Computed values

| crystal | system | theory | energy of mixing from SnSe and PbSe as such sheets [meV/atom] |
|---|---|---|---|
| Pb<sub>3</sub>SnSe<sub>4</sub> | 2D sheet | PBEsol | 2.263 |